Computed values

Ba$_2$AuCu [R3m] / GGA-PBEsol / θ$_D$^el: 116.8 K
MoPt$_2$SiGe$_2$ [Pmc2$_1$] / GGA-PBEsol / θ$_D$^el: 360.5 K
Fe3CoB4 [Cm] / PET-OMat-S (machine-learned potential) / θ$_D$^el: 711.4 K
Y$_2$SnS [I4$_1$/amd] / GGA-PBEsol / θ$_D$^el: 302.8 K
Mo3W [Fm-3m] / r²SCAN / θ$_D$^el: 437.5 K
Au$_3$TaSe$_2$S$_2$ [Cmm2] / HSE / θ$_D$^el: 170.0 K
LaCo$_2$Ga$_5$ [Immm] / r²SCAN / θ$_D$^el: 335.3 K
V$_2$WSi$_6$ [C222] / GGA-PBEsol / θ$_D$^el: 701.2 K
Sr2Al2O5 [Ima2] / rigid-ion Morse (force field) / θ$_D$^el: 414.6 K
Co$_8$BC$_3$ [C2/m] / r²SCAN / θ$_D$^el: 512.7 K
BaPd$_2$Ga [R$\bar{3}$m] / GGA-PBEsol / θ$_D$^el: 201.6 K
Ir$_2$CuZn$_3$ [P2/m] / r²SCAN / θ$_D$^el: 336.4 K
ScAlGe [C2/m] / GGA-PBEsol / θ$_D$^el: 431.6 K
Mo$_2$Co$_3$Pt$_4$ [C2/m] / EAM (force field) / θ$_D$^el: 264.2 K
Y$_4$BSe$_3$ [Cmmm] / GGA-PBEsol / θ$_D$^el: 364.4 K
Rb$_4$AlIn$_3$Bi$_4$H$_4$ [P3m1] / MACE-MPA-0 (machine-learned potential) / θ$_D$^el: 142.1 K